Q: What does r²SCAN-L give for the (110) surface of BaSiF6 (space group Fm-3m) (12.1 Å film) (remark: doubtful: it includes the strain energy of another functional's geometry)?
A: The E_surf is 0.52 J m-2.

Q: What does r²SCAN give for the (100) surface of Au4Pd2Ti (space group C2/m, #12) (13.5 Å thin film)?
A: The E_surf is 1.44 J m-2.

Q: What does WC give for the (110) surface of ZrYN2 (space group P4/mmm, #123) (7.0 Å thin film) (remark: doubtful: it includes the strain energy of another functional's geometry)?
A: The E_surf is 1.37 J m-2.

Q: What does GGA-PBEsol give for the (110) surface of Al3NiRh2 (space group P4/mmm, #123) (8.4 Å thin film)?
A: The E_surf is 1.92 J m-2.

Q: What does GGA-PBEsol give for the (11-20) surface of TiZrC2 (space group R-3m, #166) (4.8 Å thin film)?
A: The E_surf is 3.65 J m-2.

Task: estimate the BEEF-vdW result for the (110) surface of Zn4NiZr5 (space group P4/mmm, #123) (9.2 Å thin film) (remark: doubtful: it includes the strain energy of another functional's geometry).
Answer: E_surf 1.68 J m-2

Task: estimate the PET-OMat-S (machine-learned potential) result for the (100) surface of Pt3Ir (space group P4/nmm, #129) (4.1 Å thin film).
Answer: E_surf 2.13 J m-2

Task: estimate the GGA-PBEsol result for the (110) surface of SnIn8 (space group I4/mmm, #139) (13.6 Å thin film).
Answer: E_surf 0.48 J m-2

Q: What does r²SCAN give for the (110) surface of NbTiZrN3 (space group I4mm, #107) (4.4 Å thin film)?
A: The E_surf is 1.39 J m-2.

Q: What does HSE give for the (11-20) surface of Sn2Pd4MgSr (space group R-3m, #166) (11.3 Å thin film) (remark: doubtful: it includes the strain energy of another functional's geometry)?
A: The E_surf is 0.90 J m-2.

Task: estimate the GGA-PBEsol result for the (100) surface of BaRhIrSn2 (space group I-4m2) (4.4 Å film).
Answer: E_surf 0.99 J m-2

Task: estimate the HSEsol result for the (100) surface of Hg2CdSeO6 (space group P-1, #2) (11.9 Å thin film) (remark: doubtful: it includes the strain energy of another functional's geometry).
Answer: E_surf 0.72 J m-2